{"compound": "pristine W(110)", "system": "MoCl5 adsorbed on a full inhibitor layer of 1,3-diisopropylimidazol-2-ylidene (bound by IiPr → C9H15N2* + ½ H2; 1.3 per nm²), 1.48 nm² cell", "method": "r²SCAN+rVV10", "remark": "the inhibitors move aside, over an unknown barrier", "shortest distance from the molecule's Cl to the surface's W [Å]": 2.44, "shortest distance from the molecule's Mo to the surface's W [Å]": 2.64, "height of the precursor's Mo above the undisturbed layer's top heavy atom [Å]": -2.5, "net Bader charge of the adsorbed molecule [e]": -2.12}